Q: What does r2SCAN meta-GGA give for a dilute Au impurity in Ru₂Si (Pnma) (remark: it replaces Ru)?
A: The solution enthalpy at the solid solubility limit is 1.01 eV and the volume change is 3.7 Å³ per solute atom.

Task: estimate the r2SCAN with HSE06 band edges result for Eu on Sr's site in SrGa2O4 (P21) (site 2a at 0.2 0 0.04).
Answer: number of unpaired electrons in the +1 charge state 6 and number of unpaired electrons in the 0 charge state 7

Task: estimate the r2SCAN+U result for the (111̄) surface of WLuO₄ (P2/c) (O-terminated, with 2 O beneath).
Answer: surface relaxation Δz of the outer O atoms (relative to the slab center, outward positive) -0.03 Å

Q: What does r2SCAN with HSE06 band edges give for a sulfur-for-phosphorus substitution (SP) in Pt₂BaP₃ (P2₁/c) (on the 4e position, fractional coordinates 0.07, 0.12, 0.57)?
A: The donor level (+/0) above Ev is 0.46 eV and the donor level (+/0) below Ec is 0.01 eV.

Task: estimate the HSE06 hybrid DFT result for an aluminum-for-magnesium substitution (AlMg) in Ga₄MgO₇ (C2/c).
Answer: donor level (+/0) above Ev 4.47 eV and donor level (+/0) below Ec 0.04 eV

Task: estimate the HSE06 hybrid DFT result for the (100) surface of Na₄Ge₂Se₅ (P1̄) (terminated by half a layer of Na, with Se and Na beneath, from the bulk band edges).
Answer: ionization potential 5.32 eV

Task: estimate the r2SCAN meta-GGA result for the (100) surface of Bi₂BaF₈ (C2/m) (terminated by 2 F, with F beneath, from the bulk band edges).
Answer: electron affinity (EA) 2.66 eV

Q: What does r2SCAN+rVV10 with HSE06 band edges give for Mn on Ag's site in K3Ag3As2 (R-3m)?
A: The donor level (+/0) above Ev is 0.89 eV and the donor level (+/0) below Ec is 0.75 eV.